First-principles data

| Crystal | Space group | System | experiment | Functional | Remark | Result |
|---|---|---|---|---|---|---|
| MoReS3Te | #31 | freestanding sheet, 2 ML | - | r²SCAN+D3(BJ)-ATM | doubtful: the differences between the cells may be largely numerical noise or rounding | density of states within about 0.2 eV of the Fermi level 0.593 states/eV per atom |
| Zr4Al | I4/m | (110) surface, 9.9 Å film | - | r²SCAN+SOC | - | density of states within about 0.2 eV of the Fermi level 1.265 states/eV per atom |
| LaPtAuSi2(100) | #129 | slab thickness = 6.5 Å | - | PBEsol | - | density of states within about 0.2 eV of the Fermi level 0.580 states/eV per atom |
| Mg4NiCu(101) | #124 | slab thickness = 4.0 Å | - | PBEsol | doubtful | density of states within about 0.2 eV of the Fermi level 0.537 states/eV per atom |
| Mn2FeAl3(110) | #123 | slab thickness = 6.0 Å | - | PBEsol | - | density of states within about 0.2 eV of the Fermi level 0.988 states/eV per atom; spin polarisation near the Fermi level -43.25 %; largest spin moment on one atom 2.858 μB |
| HfPdCuGa(110) | #216 | slab thickness = 4.4 Å | - | HSE06 | - | density of states within about 0.2 eV of the Fermi level 0.429 states/eV per atom |
| ScCuIn | #189 | - | - | LDA | - | density of states within about 0.2 eV of the Fermi level 0.441 states/eV per atom |
| Sc2ZrCoCu2Al3(010) | #38 | slab thickness = 11.3 Å | - | LDA | - | density of states within about 0.2 eV of the Fermi level 0.892 states/eV per atom |
| Hf3Nb2C3N2 | - | (110)-cut slab, approximately 9 Å thick, indexed in the unit cell of the ordered structure | - | PBEsol | - | density of states within about 0.2 eV of the Fermi level 0.289 states/eV per atom |
| HfCu4Zn4(100) | #139 | slab thickness = 8.4 Å | - | PBEsol | doubtful | density of states within about 0.2 eV of the Fermi level 0.341 states/eV per atom |
| FePd2Cu(110) | #123 | slab thickness = 5.8 Å | - | optPBE-vdW | - | density of states within about 0.2 eV of the Fermi level 0.738 states/eV per atom; largest spin moment on one atom 3.163 μB |
| Ca2PdAu(010) | #11 | slab thickness = 8.9 Å | - | r2SCAN | - | density of states within about 0.2 eV of the Fermi level 0.477 states/eV per atom |
| Pd5Ag3 | #69 | - | - | HSE06 | - | density of states within about 0.2 eV of the Fermi level 0.416 states/eV per atom |
| Cu3Au-type MnPd3 | - | - | MnPd3 (long-period Cu3Au-type superlattice, I4/mmm): ordered moment 4.1 μB (powder, for Mn, neutron diffraction) | PBEsol+SOC | - | density of states within about 0.2 eV of the Fermi level 1.050 states/eV per atom; largest spin moment on one atom 3.799 μB; largest orbital moment on one atom, in size 0.006 μB |
| AgAuCuSn | P21/m | (010) surface, 9.0 Å film | - | r²SCAN+SOC | - | density of states within about 0.2 eV of the Fermi level 0.317 states/eV per atom |
| Mg8LaSb6 | R-3 | (10-11) surface, 13.3 Å film | - | HSE06 | - | density of states within about 0.2 eV of the Fermi level 0.329 states/eV per atom |